Simulation summary

## otherwise H-covered Si(001)-2×1, calculated in a cell of four dimers, reaction Cl* + H* → HCl(g) (recombinative desorption) at the two atoms of one dimer (Si-Cl and Si-H), 1.18 nm² cell
r2SCAN+rVV10 results
remark: this method missed its lab check on barriers; no saddle was found
forward activation energy: 3.07 eV

## α-cristobalite SiO2(101) with an F coverage of 4.9 nm⁻², ligand transfer F* + NbCl5 → Cl* + NbFCl4, which hands Cl to a top Si atom (originally bonded to 3 O and 1 F), lateral cell area of 1.63 nm²
ωB97M-V//r2SCAN+rVV10 results
remark: r2SCAN+rVV10 missed its lab check on barriers; a higher saddle may lie on the way
reaction barrier with respect to the adsorbed reactant: 1.04 eV
TS energy relative to separated reactants: 0.54 eV
E_TS − E_products(ads): 0.78 eV
overall activation energy with desorption included, taken as the largest climb from any state to a later one: 1.04 eV